## amorphous mixed oxide of indium, gallium and zinc in the atomic proportions 1:3:6, Zn atom (bonded to 4 O; 3.88 Å from the defect) at an O vacancy holding one H (charge +1; as H on metal; the missing O was bonded to 4 Zn; nearest metals Zn at 1.8 Å, Zn at 2.1 Å, Zn at 2.7 Å, Zn at 2.8 Å and Ga at 3.5 Å)
DFT (r2SCAN) results
remark: not checked against measurements; a learned potential made the glass; without the cell's charged background, about 0.2 eV higher per unit of positive charge; with the core hole its sign may differ
initial-state Zn 1s binding energy relative to the average for zinc in the defect-free film: -0.04 eV
initial-state ΔBE(Zn 1s) vs. the same atom without the defect: 0.01 eV

## amorphous indium-zinc oxide (1:5 In:Zn), Zn atom (bonded to 3 O and 1 H; to 4 O without the defect; 1.72 Å from the defect) at an O vacancy holding one H (charge +1; as H on metal; the missing O was bonded to 1 In and 3 Zn; nearest metals Zn at 2.0 Å, Zn at 2.2 Å, In at 2.6 Å, Zn at 2.7 Å and Zn at 3.2 Å)
DFT (r2SCAN) results
remark: not checked against measurements; a learned potential made the glass; without the cell's charged background, about 0.2 eV higher per unit of positive charge; with the core hole its sign may differ
initial-state Zn 1s binding energy relative to the average for zinc in the defect-free film: 0.60 eV
initial-state ΔBE(Zn 1s) vs. the same atom without the defect: 0.45 eV

## amorphous gallium-zinc oxide (1:1 Ga:Zn), Zn atom (bonded to 4 O; 3.32 Å from the defect) at an O vacancy (charge 0; the missing O was bonded to 2 Ga and 1 Zn; nearest metals Ga at 1.2 Å, Ga at 1.7 Å, Zn at 2.7 Å, Ga at 3.1 Å and Zn at 3.3 Å)
DFT (r2SCAN) results
remark: not checked against measurements; a learned potential made the glass; with the core hole its sign may differ
initial-state Zn 1s binding energy relative to the average for zinc in the defect-free film: 0.19 eV
initial-state ΔBE(Zn 1s) vs. the same atom without the defect: 0.17 eV

## amorphous In-Ga-Zn oxide (In:Ga:Zn = 1:1:2), Zn atom (bonded to 3 O and 1 H; to 4 O without the defect; 1.96 Å from the defect) at an O vacancy holding two H (charge +2; as one H on metal and a hydroxyl; the missing O was bonded to 1 Ga and 2 Zn; nearest metals Ga at 1.9 Å, Zn at 2.0 Å, Zn at 2.5 Å, Ga at 3.3 Å and Zn at 3.4 Å)
DFT (r2SCAN) results
remark: not checked against measurements; a learned potential made the glass; without the cell's charged background, about 0.2 eV higher per unit of positive charge; with the core hole its sign may differ
initial-state Zn 1s binding energy relative to the average for zinc in the defect-free film: 0.58 eV
initial-state ΔBE(Zn 1s) vs. the same atom without the defect: 1.02 eV

## amorphous Ga-Zn oxide (Ga:Zn = 1:2), Zn atom (bonded to 4 O; 3.31 Å from the defect) at interstitial H (charge +1; as a hydroxyl; nearest metals Ga at 2.5 Å, Zn at 2.5 Å, Zn at 2.8 Å, Ga at 3.0 Å and Zn at 3.3 Å)
DFT (r2SCAN) results
remark: not checked against measurements; a learned potential made the glass; includes a lasting rearrangement of the glass; without the cell's charged background, about 0.2 eV higher per unit of positive charge; with the core hole its sign may differ
initial-state Zn 1s binding energy relative to the average for zinc in the defect-free film: -0.16 eV
initial-state ΔBE(Zn 1s) vs. the same atom without the defect: 0.14 eV

## amorphous gallium-zinc oxide (2:1 Ga:Zn), Zn atom (bonded to 4 O; 3.21 Å from the defect) at interstitial H (charge -1; as a hydroxyl; nearest metals Ga at 2.4 Å, Zn at 2.5 Å, Zn at 3.1 Å, Ga at 3.1 Å and Zn at 3.2 Å)
DFT (r2SCAN) results
remark: not checked against measurements; a learned potential made the glass; it may ionize in a larger cell; metals trap two of the electrons; without the cell's charged background, about 0.2 eV higher per unit of positive charge; with the core hole its sign may differ
initial-state Zn 1s binding energy relative to the average for zinc in the defect-free film: -0.20 eV
initial-state ΔBE(Zn 1s) vs. the same atom without the defect: -0.03 eV

## amorphous In-Zn oxide (In:Zn = 1:3), Zn atom (bonded to 4 O; 3.07 Å from the defect) at an O vacancy holding one H (charge -1; as H on metal; the missing O was bonded to 1 In and 3 Zn; nearest metals Zn at 1.5 Å, Zn at 1.9 Å, In at 2.2 Å, Zn at 2.7 Å and Zn at 2.9 Å)
DFT (r2SCAN) results
remark: not checked against measurements; a learned potential made the glass; it may ionize in a larger cell; metals trap two of the electrons, and in HSE06 such forms are almost never as stable as charge +1; without the cell's charged background, about 0.2 eV higher per unit of positive charge; with the core hole its sign may differ
initial-state Zn 1s binding energy relative to the average for zinc in the defect-free film: -0.07 eV
initial-state ΔBE(Zn 1s) vs. the same atom without the defect: 0.01 eV

## amorphous gallium-zinc oxide (1:5 Ga:Zn), Zn atom (bonded to 4 O; 2.93 Å from the defect) at interstitial H (charge -1; as a hydroxyl; nearest metals Zn at 2.5 Å, Zn at 2.5 Å, Zn at 2.8 Å, Zn at 2.9 Å and Ga at 3.0 Å)
DFT (r2SCAN) results
remark: not checked against measurements; a learned potential made the glass; metals trap two of the electrons, and in HSE06 such forms are almost never as stable as charge +1; includes a lasting rearrangement of the glass; without the cell's charged background, about 0.2 eV higher per unit of positive charge; with the core hole its sign may differ
initial-state Zn 1s binding energy relative to the average for zinc in the defect-free film: 0.09 eV
initial-state ΔBE(Zn 1s) vs. the same atom without the defect: 0.21 eV

## amorphous mixed oxide of indium, gallium and zinc in the atomic proportions 1:1:4, Zn atom (bonded to 4 O; 3.91 Å from the defect) at interstitial H (charge -1; as a hydroxyl; nearest metals Zn at 2.4 Å, Ga at 2.6 Å, Zn at 2.6 Å, Ga at 2.7 Å and Zn at 2.8 Å)
DFT (r2SCAN) results
remark: not checked against measurements; a learned potential made the glass; the structure isn't a minimum in HSE06; it may ionize in a larger cell; metals trap two of the electrons, and in HSE06 such forms are almost never as stable as charge +1; includes a lasting rearrangement of the glass; without the cell's charged background, about 0.2 eV higher per unit of positive charge; with the core hole its sign may differ
initial-state Zn 1s binding energy relative to the average for zinc in the defect-free film: 0.41 eV
initial-state ΔBE(Zn 1s) vs. the same atom without the defect: -0.01 eV

## amorphous In-Ga-Zn oxide (In:Ga:Zn = 5:1:6), Zn atom (bonded to 4 O; 2.83 Å from the defect) at an O vacancy holding one H (charge +1; as H on metal; the missing O was bonded to 2 In and 2 Zn; nearest metals Zn at 1.7 Å, In at 2.0 Å, In at 2.6 Å, Zn at 2.8 Å and Zn at 3.0 Å)
DFT (r2SCAN) results
remark: not checked against measurements; a learned potential made the glass; without the cell's charged background, about 0.2 eV higher per unit of positive charge; with the core hole its sign may differ
initial-state Zn 1s binding energy relative to the average for zinc in the defect-free film: 0.46 eV
initial-state ΔBE(Zn 1s) vs. the same atom without the defect: 0.43 eV

## InGaZnO$_4$ with an amorphous structure, Zn atom (bonded to 4 O; 3.46 Å from the defect) at an O vacancy with one H 3.5 Å away (charge -1; as H on metal; the missing O was bonded to 3 In and 1 Ga; the metals nearest to the vacant site are In at 1.6 Å, In at 1.8 Å, In at 2.2 Å, Zn at 3.5 Å and Ga at 3.6 Å)
DFT (r2SCAN) results
remark: not checked against measurements; a learned potential made the glass; metals trap two of the electrons, and in HSE06 such forms are almost never as stable as charge +1; without the cell's charged background, about 0.2 eV higher per unit of positive charge; with the core hole its sign may differ
initial-state Zn 1s binding energy relative to the average for zinc in the defect-free film: 0.09 eV
initial-state ΔBE(Zn 1s) vs. the same atom without the defect: 0.08 eV